## gas-phase dissociative ionization e⁻ + SeMe(SMe) → SeMe + SMe⁺ (rearranged) + 2 e⁻
PBE0-D3(BJ)//ωB97X-D3(BJ) results
remark: not checked against measurements
0 K thermochemical threshold energy: 10.40 eV